4H-SiC, W on the Si site (W(Si)), on the 2a site with 4 C neighbours at a mean 1.88 Å by HSE06 => closest tungsten–carbon distance, charge state -1 2.04 Å, distance of the W atom from the lattice site, charge -1 0.10 Å